First-principles data

We ran MS2 on Ga3PAs2 (space group P3m1, trigonal) (+1.5% [0001] uniaxial strain) and found that its E(ε) − E(0) is 2.255 meV atom⁻¹ and its longitudinal stress in uniaxial tension (+) or compression (−) is 2.150 GPa.